Cd6S5Te (P3m1), -0.75% biaxial strain in the (0001) plane
functional: GGA-PBEsol
E<sub>strain</sub>: 1.113 meV atom⁻¹
half-trace of the in-plane stress tensor (compression negative): -0.722 GPa

Hf<sub>2</sub>Zr<sub>2</sub>C<sub>3</sub>N (R-3m), +1% (0001) biaxial strain, out-of-plane dimension fixed
functional: PET-OMat-S (machine-learned potential)
E<sub>strain</sub>: 4.376 meV atom⁻¹
half-trace of the in-plane stress tensor (compression negative): 5.421 GPa